{"compound": "Mo3VN4", "space_group": "P-3m1", "method": "N12", "formation enthalpy [eV per atom]": -0.5}
{"compound": "Al2NiZn2Zr3Mg", "space_group": "Amm2", "method": "GGA-PBEsol", "bulk modulus [GPa]": 117}
{"compound": "Ir2NiAu2", "space_group": "R-3m", "method": "r²SCAN", "remark": "without LO-TO splitting", "highest phonon wavenumber at q = 0 (without LO–TO splitting) [1/cm]": 222}
{"compound": "GaNbHfC", "space_group": "P-3m1", "method": "optB88-vdW", "DOS near E_F (about ±0.2 eV) [states/eV per atom]": 0.298}
{"compound": "Al3RhTi2", "space_group": "P3m1", "method": "GGA-PBEsol", "(ρλ)_ab [10⁻¹⁶ Ω m²]": 14.24, "isotropic Poisson ratio (VRH)": 0.334, "longitudinal sound velocity v_l (polycrystalline) [km/s]": 5.994, "polycrystalline shear wave velocity [km/s]": 2.991, "θ_D from the mean sound velocity [K]": 399.5}
{"compound": "MgCsP", "space_group": "P4/nmm", "method": "PET-OMat-S+D3(BJ) (machine-learned potential)", "direction-averaged lattice contribution to the thermal conductivity at room temperature [W/m-K]": 3.379, "κ_L (⊥ c, 300 K) [W/m-K]": 4.383, "c-axis lattice thermal conductivity at room temperature [W/m-K]": 1.371, "average lattice thermal conductivity of the isotopically pure crystal at room temperature [W/m-K]": 3.413}
{"compound": "MoTiGe2Si2", "space_group": "Amm2", "system": "+2% [001] uniaxial strain", "method": "MS2", "DOS near E_F (about ±0.2 eV) [states/eV per atom]": 0.414}
{"compound": "PtNiF6", "space_group": "R-3", "method": "DFT-LDA", "net magnetic moment μ [μB/atom]": 0.2, "expt.": "saturation moment per atom = 0.136 μB (LiSbF6 type, 4.2 K, magnetization vs 1/H)"}
{"compound": "CsY2RbS4", "space_group": "P-6m2", "method": "BEEF-vdW", "remark": "without LO-TO splitting", "highest phonon wavenumber at q = 0 (without LO–TO splitting) [1/cm]": 300}
{"compound": "Cu2SiS2Te", "space_group": "Imm2", "method": "revTPSS", "electron effective mass [mₑ]": 0.29}
{"compound": "Ga3PAsSb", "space_group": "Cm", "method": "CAM-B3LYP", "calculated band-gap energy [eV]": 3.6}
{"compound": "AgHgAsO4", "space_group": "I-4", "method": "MACE-MPA-0 (machine-learned potential)", "formation enthalpy [eV per atom]": -0.9}
{"compound": "Ag2Ca3Ge", "space_group": "P4/mmm", "method": "r²SCAN", "average volume per atom [Å^3/atom]": 24}
{"compound": "rock salt TaC", "system": "+1.5% [110] uniaxial strain", "method": "HSEsol", "calculated band-gap energy [eV]": 0.0}
{"compound": "InGa5P5Sb", "space_group": "P3m1", "system": "+1.2% biaxial strain in the (0001) plane", "method": "optB88-vdW", "E_strain [meV per atom]": 3.266, "avg. in-plane stress (+ = tension) [GPa]": 1.696}
{"compound": "SbSeBr", "space_group": "P2_1/m", "method": "r2SCAN+D3(BJ)-ATM", "average volume per atom [Å^3/atom]": 31}